Within r2SCAN, Ca2GeP2 (Cmc21) is found to have an electron effective mass of 0.31 mₑ.

Within r2SCAN, SnSi2O6 (C222) (biaxial ε_∥ = -2.4%, (001) plane) is found to have a hole eff. mass (directional harmonic avg.) of 1.842 mₑ, an E_strain of 5.922 meV per atom and a ⟨σ_∥⟩ (tension positive) of -2.315 GPa.

GaAl5As4Sb2 (P3m1) was studied in HSE06, where its theoretical smallest direct gap equals 0.576 eV.

Nb4W2CoNi (R-3m) (biaxial ε_∥ = -1%, (0001) plane) was studied in PBEsol, where its net spin moment equals 0.09 μB/atom.